Calculations on ZrMo2SiC4 (P3m1) (-0.5% biaxial strain in the (10-10) plane) with PET-OMat-S (machine-learned potential) yield a lowest optical phonon at the zone centre (negative if imaginary) of 89.09 cm⁻¹.